First-principles data

According to PET-OMAD-S (machine-learned potential), monoclinic Sc4Si3Ge [Cm] has a volume of 18 Å³/atom.
At the HSE12s level, InBi [P63mc] shows a calculated band gap of 0.0 eV.
At the rSCAN level, tetragonal SnPdAg2 [P4/mmm] shows a density of states within about 0.4 eV of the Fermi level of 0.373 states/eV per atom.
At the PBEsol level, InAlSn2 [P4/mmm] shows a lattice constant a of 3.432 Å, a lattice constant c of 8.155 Å, a density of 6.556 g/cm³ and a mean distance to the nearest neighbour of 3.100 Å.